First-principles data

| compound | system | theory | remark | initial-state part of BE(Si 2p3/2) − BE(substrate Si 2p3/2) [eV] |
|---|---|---|---|---|
| clean, dimerized Si0.5Ge0.5(100) with p(2x2) dimer buckling | surface Si atom (bonded to Si and Ge, and to O of the adsorbate; 0.7 Å below the adsorbate-free surface's top heavy atom) beside reacted N2O (split into N2 (with no bond to the surface) and O (on Si)), at a coverage of 0.82/nm² | r²SCAN ΔSCF on r²SCAN+rVV10 geometries | one random arrangement of the alloy; other products may be lower | 0.98 |
| α-cristobalite SiO2(101) surface with 4.9 single silanol groups per nm² | Si atom (in C6H18ClGaSbSi2; bonded to 3 C and Sb; one of 2 alike) of the adsorbed product of the step O-GaCl2* + Sb(SiMe3)3 → O-GaCl(Sb(SiMe3)2)* + SiMe3Cl (earlier: GaCl3 monomer binds at O-H and loses Cl as HCl), at a coverage of 0.61/nm² | r²SCAN ΔSCF on r²SCAN+rVV10 geometries | its lab check passed, but had no case like this; the product may have lower forms | -2.05 |